- rocksalt SnSe (Fm$\bar{3}$m, cubic), rock-salt (B1) input geometry: rev-vdW-DF2 Debye temperature from elastic constants 247.9 K [measured: SnSe (Pnma): Debye temperature = 142 K (300 K, from elastic constants, derived from sound speeds along b, ultrasonic pulse-echo)]
- HfWSi$_2$C$_4$ (P3m1, trigonal), ordering with P3m1 symmetry, 30% of pairs unlike: PET-OMAD-S (machine-learned potential) Debye temperature from elastic constants 423.3 K
- Sr$_2$N$_2$S (C2/c, monoclinic): PET-OMat-S (machine-learned potential) Debye temperature from elastic constants 318.9 K
- HgSnGePAs (Pm, monoclinic): PBEsol Debye temperature from elastic constants 208.4 K
- ordered KBr$_{0.5}$I$_{0.5}$ (P4/mmm, tetragonal): r2SCAN Debye temperature from elastic constants 154.0 K
- Cs2PdIClBr2 (Pm): HSE06 Debye temperature from elastic constants 107.5 K
- FrAg2CuTe2 (C2/m), on the lattice of FrAg2CuSe2: HSE06 Debye temperature from elastic constants 113.9 K
- ZrHfCu (I4mm): PET-OMat-S (machine-learned potential) Debye temperature from elastic constants 275.1 K
- TiCo$_2$Ga (Fm$\bar{3}$m, cubic): AM05 Debye temperature from elastic constants 476.1 K
- WIr$_2$Ga (P4/mmm, tetragonal): r2SCAN Debye temperature from elastic constants 374.0 K
- B$_2$AsSb (R3m, rhombohedral): r2SCAN Debye temperature from elastic constants 563.4 K
- Rb$_2$LiAuH$_6$ (I4/mmm, tetragonal): r2SCAN Debye temperature from elastic constants 223.6 K